Simulation summary

At the r2SCAN level, Nb₂OsK₃O₉ [Cmcm, no. 63] shows a mass per unit volume of 5.68 g/cm³, a decomposition energy ΔEd (compound minus competing phases) of 2 meV per atom and a cohesive energy of 5.62 eV/atom.
According to r2SCAN, Be₈Co₂MgSi [P4̄m2, no. 115] has a mass per unit volume of 3.82 g/cm³, a decomposition energy ΔEd (compound minus competing phases) of 40 meV per atom, a cohesive energy of 4.03 eV/atom and a N(EF) of 0.03 per eV per atom.